1. SrPdS in I4₁md, #109: vdW-DF2 volume 23.9 Å³/atom
2. BaSbAs in P2₁/m, #11, -0.5% uniaxial strain along [001]: r2SCAN meta-GGA longest distance from Sb to its first shell of neighbours 2.900 Å, mean transverse strain 0.131 %
3. ordered AlTe₀.₅Se₀.₂₅S₀.₂₅ in R3m, #160: PET-OMAD-S+D3(BJ) (machine-learned potential) formation energy -0.43 eV/atom
4. Ag2Sb2SeS5 in Cm, at 3 GPa: DFT-LDA density of states within about 0.2 eV of the Fermi level 0.492 states/eV per atom
5. VPt₃ in Pm3̄m, #221, at 1.5 GPa: v2-sregTM (remark: doubtful) mean Fermi velocity 2.745 10⁵ m/s
6. TaW₄Ru₄ in I4/mmm, #139: GGA-PBEsol volume 15.1 Å³/atom
7. Y₂Zn₁₇ in R3̄m, #166: LDA (VWN) computed band gap 0.00 eV
8. Gd₂CN₂O₂ in P3̄m1, #164: r2SCAN meta-GGA volume 14.5 Å³/atom
9. Pt2NiGa in P4/mmm: r2SCAN meta-GGA longitudinal speed of sound in a polycrystal 4.714 km/s, transverse speed of sound in a polycrystal 2.429 km/s, elastic Debye temperature 337.8 K
10. RuAl2 in Pnma: GGA-PBEsol bulk modulus 173 GPa
11. Zr2FeSi2 in C2/m: PET-OMat-S (machine-learned potential) (remark: without LO-TO splitting) highest zone-center phonon frequency 436 cm-1
12. ordered RbTa₀.₅Nb₀.₅O₃ in Imm2, #44, on the lattice of K2TaNbO6: r2SCAN meta-GGA (remark: doubtful) hole mass (harmonic mean over directions) 1.429 m_e